Calculated properties

[DFT-PBEsol] BaPt2Zn2 intermetallic (I4/mmm, tetragonal): heat of formation = -0.59 eV atom⁻¹
[SevenNet-l3i5+D3(BJ) (machine-learned potential)] barium lead oxide Ba3PbO4 (Amm2, orthorhombic): heat of formation = -2.28 eV atom⁻¹
[PET-OMat-S (machine-learned potential)] Ca2Mg10Al3Ga intermetallic (C2, monoclinic): heat of formation = -0.08 eV atom⁻¹
[BLYP] lanthanum platinum silicide LaPtSi2 (Cmcm, orthorhombic) (remark: doubtful: it includes the strain energy of another functional's geometry): heat of formation = -0.86 eV atom⁻¹
[DFT-PBEsol] BaMg6Ag3Au intermetallic (P-6m2, hexagonal): heat of formation = -0.30 eV atom⁻¹
[PET-OMAD-S (machine-learned potential)] Ca2PdAu intermetallic (Fm-3m, cubic): heat of formation = -0.68 eV atom⁻¹
[DFT-PBEsol] thallium copper zirconium selenide TlCuZrSe3 (Cmcm, orthorhombic): heat of formation = -0.87 eV atom⁻¹
[r2SCAN+SOC] Zr2PtPdGa2 intermetallic (P-6m2, hexagonal) (remark: doubtful: it includes the strain energy of another functional's geometry): heat of formation = -0.88 eV atom⁻¹
[DFT-PBEsol] cerium iron phosphide CeFe2P2 (I4/mmm, tetragonal): heat of formation = -1.10 eV atom⁻¹
[mBEEF] hafnium niobium molybdenum nitride Hf4NbMoN6 (Amm2, orthorhombic) (remark: doubtful: it includes the strain energy of another functional's geometry): heat of formation = -1.45 eV atom⁻¹
[hybrid DFT (HSE06)] magnesium gold germanide Mg5Au4Ge (P4/mmm, tetragonal) (remark: doubtful: it includes the strain energy of another functional's geometry): heat of formation = -0.48 eV atom⁻¹
[PET-OMat-S (machine-learned potential)] K2Mg2CuAgSe4 (P-1): heat of formation = -0.93 eV atom⁻¹
[rSCAN] K2HfH2F4 (Amm2) (remark: doubtful: it includes the strain energy of another functional's geometry): heat of formation = -2.58 eV atom⁻¹
[SG4] Mg2La3Ag intermetallic (P4/mmm, tetragonal): heat of formation = -0.13 eV atom⁻¹
[DFT (r2SCAN)] iron thallium sulfide Fe2TlS2 (I4/mmm, tetragonal): heat of formation = -0.28 eV atom⁻¹
[optB88-vdW] rhodium silicide Rh5Si3 (Pbam, orthorhombic) (remark: doubtful: it includes the strain energy of another functional's geometry): heat of formation = -0.59 eV atom⁻¹
[hybrid DFT (HSE06)] hafnium titanium telluride HfTiTe2 (P-62m, hexagonal): heat of formation = -0.76 eV atom⁻¹
[DFT (LDA)] Ag4TeO4S (P2_13, cubic) (remark: doubtful: it includes the strain energy of another functional's geometry): heat of formation = -0.79 eV atom⁻¹
[rev-vdW-DF2] Ga5Al3Se5S3 (P3m1, trigonal): heat of formation = -0.70 eV atom⁻¹
[DFT (r2SCAN)] Ga3Al2N2Sb3 (Cm, monoclinic): heat of formation = -0.07 eV atom⁻¹
[HSE06+D3(BJ)] hafnium zirconium tantalum selenide HfZrTaSe6 (R3, rhombohedral) (remark: doubtful: it includes the strain energy of another functional's geometry): heat of formation = -1.28 eV atom⁻¹
[PBEsol+D3] Cs4SrCaMg2Bi4 (I-42m, tetragonal) (remark: doubtful: it includes the strain energy of another functional's geometry): heat of formation = -0.74 eV atom⁻¹
[GAM] AgSn5 (Cmmm) (remark: doubtful: it includes the strain energy of another functional's geometry): heat of formation = -0.01 eV atom⁻¹
[DFT-PBEsol] CsGeTaS5 (P-1, triclinic): heat of formation = -0.91 eV atom⁻¹